- V_N defect in the interface region of Al2SiO5 on GaN(0001), 1.5 Å into GaN from interface 1, Ga-polarity (0001) face of GaN touching Al2SiO5, 4 bonds to Ga: HSE06 (remark: one site in one model; a metastable level; this method missed its lab check) vertical transition level relative to the valence band maximum of GaN, q = 0 → -1 3.70 eV, ionic relaxation energy in charge state -1 after a vertical transition from charge state 0 0.94 eV, vertical transition level relative to the valence band maximum of GaN, q = -1 → 0 1.86 eV, ionic relaxation energy in charge state 0 after a vertical transition from charge state -1 0.91 eV, total mass-weighted displacement, 0/-1 3.7 amu^½ Å
- near-interface Ga vacancy, SiO2 on the polar faces of GaN, 3.3 Å into GaN from interface 1, Ga-polarity (0001) face of GaN touching SiO2, 4 bonds to N: HSE06 (remark: one site in one model; one charge is only metastable; the defect moves or rebonds away from this site; not converged with the cell's size; this method missed its lab check) vertical transition level relative to the valence band maximum of GaN, q = +4 → +3 0.65 eV, ionic relaxation energy in charge state +3 after a vertical transition from charge state +4 0.86 eV, total mass-weighted displacement, +4/+3 2.6 amu^½ Å